DFT results

out-diffusion of O toward the Si-terminated hexagonal MoSi$_{2}$(10$\bar{1}$1) surface, 9.8 O/nm² adlayer (7 per cell), initial state: weakest-bound atom at its most stable site up to 2.15 Å deep, final state: at its most stable surface site, others adsorbed throughout / rev-vdW-DF2 (remark: not checked against measurements; the layer reconstructs the surface, and other reconstructions may be lower; a whole plane shifted sideways, so it may depend on the slab's size; metastable, as a structure with a displaced host atom lies lower) / attempt frequency at 300 °C: 8.8e+12 s⁻¹